TiPtSi2(010) surface in Pmc21, 4.7-Å-thick slab
functional: DFT (PBE)
surface energy: 1.2 J/m2

Sc2AlN3(001) surface in I4/mmm, 6.5-Å-thick slab
functional: RPBE
remark: doubtful: it includes the strain energy of another functional's geometry
surface energy: 0.8 J/m2

GaAl4As3Sb2(11-20) surface in R3m, 4.2-Å-thick slab
functional: r2SCAN meta-GGA
surface energy: 0.5 J/m2

InGa2As2Sb(11-20) surface in P3m1, 6.3-Å-thick slab
functional: DFT-LDA
remark: doubtful: it includes the strain energy of another functional's geometry
surface energy: 0.7 J/m2

Na2S (disodium sulfide) in Fm-3m, (110) slab, 15.8-Å-thick slab
functional: DFT (PBEsol)
remark: doubtful: it includes the strain energy of another functional's geometry
surface energy: 0.4 J/m2

Zr2O2STe(100) surface in P21, 11.6-Å-thick slab
functional: DFT-LDA
surface energy: 1.1 J/m2

ordered Sn0.5Ge0.5O2(001) surface in P-421m, 6.1-Å-thick slab
functional: MACE-MPA-0 (machine-learned potential)
surface energy: 0.9 J/m2

LaNiZnSi(100) surface in Cmmm, 4.2-Å-thick slab
functional: DFT (PBE)
surface energy: 1.1 J/m2

GeSiO4 in Pc, (010) surface, 14.1 Å film
functional: PET-MAD-S 1.6 (machine-learned potential)
surface energy: 1.6 J/m2

half-Heusler YNiBi(110) surface, 9.0-Å-thick slab
functional: DFT (PBEsol)
surface energy: 1.3 J/m2

YScN2(110) surface in P4/mmm, 9.4-Å-thick slab
functional: DFT (PBE)
remark: doubtful: it includes the strain energy of another functional's geometry
surface energy: 0.9 J/m2

anti-NiAs-type niobium mononitride(10-10) surface, 7.6-Å-thick slab
functional: DFT-LDA
surface energy: 2.7 J/m2